Simulation summary

Task: estimate the r2SCAN+rVV10 result for polar orthorhombic (Pca21) ZrO2 with La on 6.25% of the cation sites and F on 3.12% of the anion sites (stress-free, one quasi-random Zr30La2O62F2 cell, uniform polarization reversal with oxygen crossing the cation planes, through Pbcm).
Answer: volume per cation at the transition state 34.01 Å^3 and calculated band-gap energy (at the transition state) 4.41 eV

Task: estimate the r2SCAN+rVV10 result for wurtzite GaN with Zn on 8.33% of the cation sites and Zr on 8.33% of the cation sites ((0001) film at +2% biaxial strain, one quasi-random Ga40Zn4Zr4N48 cell).
Answer: cell volume per cation 24.00 Å^3, lattice parameter ratio c/a 1.559, mean u parameter 0.3861 and average in-plane normal stress, (σ_1 + σ_2)/2, tension positive 7.4 GPa

Q: What does r2SCAN+rVV10 give for polar orthorhombic HfO₂ (space group 29) with cation-site Sc at 6.25% and compensating O vacancies on 1.56% of the O sublattice ((111)-oriented film at +3% epitaxial strain, biaxial, one Hf₃₀Sc₂O₆₃ special quasirandom structure, uniform switching through the t-phase) (remark: the tetragonal structure is distorted)?
A: The volume per cation at the transition state is 33.93 Å^3 and the calculated band-gap energy (at the transition state) is 4.32 eV.

Q: What does r2SCAN+rVV10 give for titanium-doped Hf₀.₅Zr₀.₅O₂, antipolar orthorhombic phase (Pbca), dopant concentration 12.5% of cation sites (0% biaxial strain relative to the polar phase's (111) plane, lowest-energy orientation for this phase, one Hf₁₄Zr₁₄Ti₄O₆₄ SQS cell)?
A: The cell volume per cation is 32.69 Å^3 and the average in-plane normal stress, (σ_1 + σ_2)/2, tension positive is 1.4 GPa.